KSrBiTeO6 (P21, monoclinic) (temperature: 300, bands: hse06, carriers: holes, doping: 19) was studied in strained cells' levels (r2SCAN, without spin-orbit coupling), where its deformation potential E_def of the valence band equals 3.3 eV.